Computed values

PBEsol with a finer k-mesh on r2SCAN+rVV10 geometries run on parallel-plate capacitor of wurtzite-type Al0.67Sc0.33N(0001) with both Ir(111) plates grounded, 8 cation planes thick, ordered alloy with zigzag chains of the rarer cation, fcc Ir strained to fit the film, abrupt single-domain model, polarized from bottom to top, with one N moved from the film's outermost layer into the electrode at the top interface, one per 55 Å², neutral cell (remark: not checked against measurements) finished: energy to remove that N from the film and insert it into the electrode = 2.95 eV
RPBE on r2SCAN+rVV10 geometries run on wurtzite AlN(0001) capacitor with shorted WSi2(110) electrodes, 8 cation planes thick, tetragonal WSi2 strained to fit the film, abrupt single-domain model, polarized from bottom to top, with one N moved from the film's outermost layer into the electrode at the bottom interface, one per 75 Å², neutral cell (remark: not checked against measurements; an electrode reconstructed) finished: energy to remove that N from the film and insert it into the electrode = 2.82 eV
RPBE on r2SCAN+rVV10 geometries run on short-circuited Ru(0001)/wurtzite Al0.67Sc0.33N(0001)/Ru(0001) capacitor, 8 cation planes thick, ordered alloy with zigzag chains of the rarer cation, hcp Ru strained to fit the film, abrupt single-domain model, polarized from bottom to top, with one N moved from the film's outermost layer into the electrode at the top interface, one per 83 Å², neutral cell (remark: not checked against measurements) finished: energy to remove that N from the film and insert it into the electrode = 2.95 eV